According to r2SCAN meta-GGA, Cd3ZnSe4 (space group P-43m) has a lowest q = 0 optical phonon frequency ν<sub>opt</sub> (minus sign if imaginary) of 42.85 1/cm, a direction-averaged lattice contribution to the thermal conductivity at 300 K of 6.129 W/(m K) and a directionally averaged lattice thermal conductivity at 300 K without isotope scattering of 6.247 W/(m K).
At the PET-MAD-S 1.6+D3(BJ) (machine-learned potential) level, SnHf<sub>2</sub>Se<sub>6</sub> (space group P-3m1) (+0.5% biaxial strain in the (0001) plane) shows a ΔE vs. the undeformed cell of 0.531 meV/atom and a mean in-plane normal stress in the tension-positive convention of 0.657 GPa.
According to r2SCAN meta-GGA, SrPd2SiSb (space group I4mm) has a near-Fermi-level density of states (DOS, window half-width ≈ 0.2 eV) of 0.465 states/eV per atom.
At the r2SCAN meta-GGA level, Rh2FeAl (space group P4/mmm) shows a lowest q = 0 optical phonon frequency ν<sub>opt</sub> (minus sign if imaginary) of 141.8 1/cm.
At the DFT (PBEsol) level, Y3Sc3CuSi2 (space group P-62m) (remark: doubtful: the average over energy may be far from the value at the Fermi level itself, and can even change the other way) shows a near-Fermi-level density of states (DOS, window half-width ≈ 0.2 eV) of 1.534 states/eV per atom.
According to HSE06 hybrid DFT, LiKSO4 (space group I-4) has a calculated E<sub>g</sub>^dir of 7.148 eV.
According to HSE06 hybrid DFT, ordered ScSe<sub>0.5</sub>Te<sub>0.5</sub> (space group R-3m) has an incompressibility of 78 GPa.
At the HSE06 hybrid DFT level, CaMg5Se6 (space group C2/m) (+1% biaxial strain in the (100) plane, other dimensions held) shows a calculated E<sub>g</sub>^dir of 3.208 eV.